Compound & Symmetry & Case & Method & Result \\
\hline
InPd2 & Pnma & - & r2SCAN+rVV10 & density 11.15 g/cm³; energy above competing phases -12 meV/atom; cohesive energy 4.42 eV/atom; states at Fermi level 0.41 per eV per atom \\
Fe6Ca5O14 & Cm & - & r2SCAN, by a search for non-collinear orders & net moment with spins free to turn 0.00 μB per formula unit \\
Tl2CaO2 & Cm & no spin & r2SCAN meta-GGA & density 8.72 g/cm³; cohesive energy 3.93 eV/atom; states at Fermi level 0.15 per eV per atom \\
RuHfZnO6 & P2/c & - & r2SCAN meta-GGA & magnetic moment 0.00 μB/atom \\